Within DFT (PBEsol), orthorhombic Rb3AuSn4 (Pmmn) is found to have a volume of 38.2 Å^3/atom.

Within hybrid DFT (HSE06), the monoclinic Y6GeTe3Se2(010) surface (C2/m) (slab thickness = 6.2 Å) (remark: doubtful: it includes the strain energy of another functional's geometry) is found to have a surface formation energy of 0.79 J m-2.

A substitutional zinc impurity at the copper site (ZnCu) in monoclinic HCuOF (P21/c) (site fraction 1/8) was studied in DFT (PBEsol), where its net spin magnetic moment per cell equals 1 μ_B and its maximum site-projected spin moment equals 0.623 μ_B.

Within DFT (r2SCAN), a neutral Ca vacancy in CaCuZnAl (R3m) (32-atom cell) is found to have a mean outward displacement of first-shell atoms from the defect site of -0.027 Å and a maximum displacement of a host atom from its unrelaxed position of 0.676 Å.

Within PET-OMat-S (machine-learned potential), a neutral vacancy on the indium sublattice (VIn) (site 2 of 2) in rhombohedral In2Ga5Sb7 (R3m) (42-atom cell, chemical potentials of the pure elements) is found to have an energy of formation of 1.47 eV.

Within DFT (r2SCAN), the monoclinic La2NiPtO6(010) surface (P21/c) (slab thickness = 11.3 Å) is found to have a maximum site-projected spin moment of 1.463 μ_B.

A substitutional calcium impurity at the erbium site (CaEr) in tetragonal ErPd2Si2 (I4/mmm) (site fraction 1/5) was studied in DFT (r2SCAN), where its electronic density of states near the Fermi level (within about 0.4 eV) equals 0.870 states/eV per atom, its DOS spin polarization near EF equals -46.41 %, its net spin magnetic moment per cell equals 11.58 μ_B and its maximum site-projected spin moment equals 2.843 μ_B.

Within DFT (r2SCAN), the orthorhombic In3N2P(100) surface (Imm2) (slab thickness = 3.7 Å) is found to have an IP of 5.52 eV.